{"formula": "PbPdSe2O6", "sg": "C2/c", "xc": "HSE", "calculated Eg [eV]": 3.06}
{"formula": "MgNi8", "sg": "I4/mmm", "case": "spins alternating (001) planes", "xc": "N12", "DOS within ~0.4 eV of EF [states/eV per atom]": 1.983, "maximum site-projected spin moment [μ_B]": 0.000}